DFT (r2SCAN) predicts that Mg4AuAl (I422) has a 300 K lattice-scattering resistivity in the basal plane of 10.47 μΩ-cm, a c-axis resistivity due to electron-phonon scattering at 300 K of 9.546 μΩ-cm, a λ_ep of 0.380 and a conduction-electron mean free path at 300 K of 12.90 nm.

PET-OMat-S (machine-learned potential) predicts that Hf₂CS (R3m, No. 160) has a formation energy of -1.3 eV atom⁻¹.

PET-MAD-S 1.6 (machine-learned potential) gives AlV₃C₂ (P6₃/mmc, No. 194) a B_0 of 180 GPa.

DFT-PBEsol predicts that Al₅PAs₂Sb₂ (Imm2, No. 44) (remark: without LO-TO splitting) has an ω_max(Γ) of 399 1/cm.

DFT (r2SCAN) predicts that GaPtMo₆ (Pm3̄, No. 200) has a room-temperature resistivity of 51 μΩ-cm.

HISS predicts that Zn₃Mo (Pmm2, No. 25) (using the MoPd₃ cell parameters) has a calculated energy gap of 0.0 eV.

rMS-RPBEl predicts that VAgAl2 (P4/mmm) (remark: doubtful) has an average Fermi velocity of 3.882 10⁵ m/s.

BLYP gives TaInO₄ (Cmmm, No. 65) (strained +1.5% in shear between [010] and [100]) an energy relative to the unstrained structure of 0.242 meV/atom and a shear stress of 0.402 GPa.

DFT (r2SCAN) gives Zn₃Cd₃S₅Se (P3m1, No. 156) a static dielectric constant κ of 9.

HSEsol predicts that Ti₅ZrC₆ (P3̄m1, No. 164) has a calculated energy gap of 0.0 eV.

DFT-PBEsol gives Zr₂Ta₃CN₄ (P3m1, No. 156) (remark: without LO-TO splitting) an ω_max(Γ) of 653 1/cm.

DFT (r2SCAN) gives AlB₂N₃ (I4̄m2, No. 119) (remark: without LO-TO splitting) an ω_max(Γ) of 1128 1/cm.